At the LAK on r2SCAN geometries level, an O atom (bonded to 2 Ga and 1 Zn; 2.97 Å from the defect) at an O vacancy holding one H (charge +1; as H on metal; the missing O was bonded to 1 Ga and 3 Zn; nearest metals Ga at 1.8 Å, Zn at 2.1 Å, Zn at 2.3 Å, Zn at 2.8 Å and Zn at 2.9 Å) in a-InGaZnO4 (cooling rate 270 K/ps) (remark: such values missed their lab check; a learned potential made the glass) shows a nuclear quadrupole coupling constant C_Q of ¹⁷O of 4.41 MHz.
At the LAK on r2SCAN geometries level, an O atom (bonded to 2 In and 1 Ga; to 3 In and 1 Ga without the defect; 3.41 Å from the defect) at interstitial H (charge -1; as a hydroxyl; nearest metals Zn at 2.4 Å, In at 2.6 Å, In at 2.6 Å, In at 3.0 Å and In at 3.0 Å) in amorphous mixed oxide of indium, gallium and zinc in the atomic proportions 4:2:3 (remark: such values missed their lab check; a learned potential made the glass; it may ionize in a larger cell; metals trap two of the electrons, and in HSE06 such forms are almost never as stable as charge +1; includes a lasting rearrangement of the glass) shows a nuclear quadrupole coupling constant C_Q of ¹⁷O of 2.49 MHz.
According to LAK on r2SCAN geometries, an O atom (bonded to 1 In, 1 Ga and 2 Zn; 2.92 Å from the defect) at interstitial H (charge +1; as a hydroxyl; nearest metals Ga at 2.5 Å, Zn at 2.6 Å, In at 2.8 Å, In at 2.8 Å and In at 3.0 Å) in amorphous mixed oxide of indium, gallium and zinc in the atomic proportions 2:2:1 (remark: such values missed their lab check; a learned potential made the glass) has a nuclear quadrupole coupling constant C_Q of ¹⁷O of 2.09 MHz.
According to LAK on r2SCAN geometries, an O atom (neighbours In at 2.09 Å (which has 5 O), In at 2.09 Å (5 O), In at 2.15 Å (6 O); 2.42 Å from the defect) at an O vacancy (charge +2; the missing O was bonded to 3 In and 1 Ga; nearest metals Ga at 2.0 Å, In at 2.3 Å, In at 2.5 Å, In at 2.7 Å and In at 3.3 Å) in In-Ga-O in the amorphous phase (In:Ga at. ratio 1:1) (remark: such values missed their lab check; a learned potential made the glass) has a nuclear quadrupole coupling constant C_Q of ¹⁷O of 5.15 MHz and a quadrupolar asymmetry of 0.41.
According to HSE06 on r2SCAN geometries, an O atom (bonded to 3 In and 1 Ga; 3.14 Å from the defect) at interstitial H (charge -1; as a hydroxyl; nearest metals In at 2.4 Å, In at 2.5 Å, In at 2.8 Å, In at 2.9 Å and In at 2.9 Å) in amorphous mixed oxide of indium, gallium and zinc in the atomic proportions 4:1:1 (remark: such values missed their lab check; a learned potential made the glass; it may ionize in a larger cell; metals trap two of the electrons, and in HSE06 such forms are almost never as stable as charge +1; includes a lasting rearrangement of the glass) has a nuclear quadrupole coupling constant C_Q of ¹⁷O of 2.88 MHz.
According to HSE06 on r2SCAN geometries, an O atom (bonded to 2 In and 1 Ga; to 1 In and 2 Ga without the defect; 2.29 Å from the defect) at an O vacancy holding one H (charge +1; as H on metal; the missing O was bonded to 1 In and 2 Ga; nearest metals Ga at 1.8 Å, In at 1.9 Å, Ga at 2.2 Å, Ga at 3.6 Å and Ga at 3.7 Å) in amorphous mixed oxide of indium, gallium and zinc in the atomic proportions 1:2:1 (remark: such values missed their lab check; a learned potential made the glass; includes a lasting rearrangement of the glass) has a nuclear quadrupole coupling constant C_Q of ¹⁷O of 5.23 MHz.
According to LAK on r2SCAN geometries, an O atom (bonded to 1 In and 2 Ga; 2.91 Å from the defect) at an O vacancy holding two H (charge +2; as one H on metal and a hydroxyl; the missing O was bonded to 4 Ga; nearest metals Ga at 1.8 Å, Ga at 2.0 Å, Ga at 2.2 Å, Ga at 2.2 Å and Ga at 3.3 Å) in In-Ga-O in the amorphous phase (In:Ga at. ratio 1:2) (remark: such values missed their lab check; a learned potential made the glass) has a nuclear quadrupole coupling constant C_Q of ¹⁷O of 5.09 MHz.
At the HSE06 on r2SCAN geometries level, an O atom (bonded to 4 Zn; 3.21 Å from the defect) at an O vacancy holding two H (charge 0; as two H on metals; the missing O was bonded to 1 Ga and 2 Zn; nearest metals Zn at 1.8 Å, Zn at 1.9 Å, Ga at 2.4 Å, Zn at 3.3 Å and Ga at 3.3 Å) in amorphous mixed oxide of indium, gallium and zinc in the atomic proportions 1:1:4 (remark: such values missed their lab check; a learned potential made the glass) shows a nuclear quadrupole coupling constant C_Q of ¹⁷O of 3.92 MHz.